Calculations on the neutral Cu interstitial in Ba$_2$SrB$_2$O$_6$ in C2/m, no. 12 (33-atom simulation cell) with AM05 (remark: doubtful) yield a net spin moment of the cell of 0.325 μB and a largest spin moment on one atom of 0.081 μB.

With LDA, we obtain for Sn substituting for Zr in ZrTi2TaN4 in P2/m (1 in 4) a density of states within about 0.4 eV of the Fermi level of 0.412 states/eV per atom.

With PET-OMat-S (machine-learned potential), we obtain for ordered Mg$_2$IrGe$_{0.5}$Si$_{0.5}$ in P$\bar{6}$m2, no. 187 an energy of formation of -0.52 eV/atom.

Calculations on Pd on the Rh site in MgScRhZn in F$\bar{4}$3m, no. 216 (site fraction 1/8) with PBEsol yield a density of states within about 0.4 eV of the Fermi level of 0.600 states/eV per atom.

With r2SCAN, we obtain for Ba3Au2Ge4 in C2/m a density of states within about 0.4 eV of the Fermi level of 0.468 states/eV per atom.

With PBEsol, we obtain for Au$_5$Sn$_4$(110) surface in I4/m, no. 87 (slab thickness = 14.4 Å) a mean distance to the nearest neighbour of 2.716 Å, a distance between the film's outermost nuclei of 12.70 Å and a shortest distance between two atoms of 2.653 Å.

With PBEsol+SOC, we obtain for the (100) surface of Rh2CoSb in I4/mmm (3.9 Å film) a density of states within about 0.2 eV of the Fermi level of 1.539 states/eV per atom, a largest spin moment on one atom of 1.823 μB and a largest orbital moment on one atom, in size of 0.101 μB.

With PBEsol, we obtain for Zr$_2$TiNbN$_4$(110) surface in P4mm, no. 99 (slab thickness = 11.1 Å) a surface energy of 1.38 J/m2.

With BEEF-vdW, we obtain for V$_9$ZnSi$_{17}$ in C2, no. 5 a density of states within about 0.4 eV of the Fermi level of 0.464 states/eV per atom.

Calculations on Ru on the Ti site (15-fold site) in Mn5Si3-type Ti$_5$Si$_3$ (site fraction 1/20) with r2SCAN yield a substitution energy of 0.68 eV.

With MACE-MPA-0 (machine-learned potential), we obtain for W$_3$Au in Fm$\bar{3}$m, no. 225 a volume of 16.7 Å³/atom.

Calculations on Ti on the Mn site in Mn$_2$FeGe in P4/mmm, no. 123 (site fraction 1/16) with PET-OMat-S (machine-learned potential) yield a substitution energy of -0.60 eV.